According to SevenNet-l3i5 (machine-learned potential), WMn2 in Fd-3m has a Voigt–Reuss–Hill shear modulus of 89.47 GPa, an isotropic Young's modulus in the Voigt–Reuss–Hill (VRH) scheme of 236.8 GPa, a second-order elastic constant C$_{11}$ of 321.8 GPa, a second-order elastic constant C$_{12}$ of 174.6 GPa, a second-order elastic constant C$_{44}$ of 101.9 GPa and a ν$_{VRH}$ of 0.324. At the PET-OMat-S (machine-learned potential) level, ordered PdAl$_{0.5}$Ga$_{0.5}$Te$_4$ in P$\bar{1}$ shows an isotropic aggregate V$_S$ of 1.696 km/s and a Debye temperature (elastic) of 190.6 K. According to DFT-r2SCAN, ZnMoN2 in P63mc (+1% biaxial strain in the (10-10) plane) has a N(E) within ~0.2 eV of E$_F$ of 0.021 states/eV per atom, a strain energy of 3.836 meV atom⁻¹ and an average in-plane stress (σ$_{xx}$ + σ$_{yy}$)/2 (tensile > 0) of 5.738 GPa. According to DFT-HSE06, ordered Cs$_{1.5}$Na$_{1.5}$As in R$\bar{3}$m has a theoretical bandgap of 0.7 eV. According to DFT-PBEsol, chalcopyrite As$_2$MgSi (-3% biaxial strain in the (001) plane) has a lowest zone-centre optic mode frequency (negative when imaginary) of 64.30 cm^-1. According to DFT-PBEsol, AgGaSr$_2$ in Fm$\bar{3}$m (remark: without LO-TO splitting) has an ω$_{max}$(Γ) of 124 cm^-1. At the DFT-PBEsol level, As$_3$Ga$_7$P$_4$ in R3m (on the lattice of Al7P4As3) (remark: doubtful) shows an ε(0) of 14. At the HSE06+BSE level, AcCsSeTe in R3m (-2.4% uniaxial strain along [0001]) shows an E$_b$^exc of the direct-exciton ground state of 0.379 eV, a photon energy of the first optically allowed exciton resonance of 2.672 eV and an index of refraction at 589 nm (excitons included) of 2.681. At the DFT-PBEsol level, AgAs$_2$CdLa in P3m1 shows a direction-averaged hole mass m$_h$ (harmonic mean) of 0.144 m0, a Voigt–Reuss–Hill shear modulus of 28.23 GPa, an isotropic Young's modulus in the Voigt–Reuss–Hill (VRH) scheme of 75.11 GPa, a second-order elastic constant C$_{11}$ of 134.9 GPa and a second-order elastic constant C$_{12}$ of 47.29 GPa. According to DFT-r2SCAN, AuBaCaGa in R3m has a D$_{calc}$ of 5.351 g/cc, a nearest-neighbor distance averaged over all atoms of 2.964 angstrom, a unit cell dimension a of 4.594 angstrom, a unit-cell parameter c of 22.62 angstrom and an average distance from the Au site to its 3 nearest neighbors of 2.652 angstrom. At the DFT-PBEsol level, MnMo$_2$Ta in Immm shows a lowest zone-centre optic mode frequency (negative when imaginary) of 150.3 cm^-1. At the r2SCAN+D3(BJ) level, Sb$_2$Se$_2$Te in R$\bar{3}$m (remark: without LO-TO splitting) shows an ω$_{max}$(Γ) of 197 cm^-1. At the HISS level, Ru2RhNiAl4 in Pmm2 (-1% uniaxial strain along [100]) shows a theoretical bandgap of 0.0 eV. According to DFT-r2SCAN, PtTa$_5$ in Cmmm has a mean atomic volume of 17 Å^3/atom. According to r2SCAN+SOC, Sb$_4$Sc$_7$Zr in I$\bar{4}$2m has a ΔH$_f$ of -0.9 eV/atom. According to AM05, In4BP4Sb in R3m (at 3 GPa) (remark: doubtful) has a N(E) within ~0.2 eV of E$_F$ of 0.128 states/eV per atom.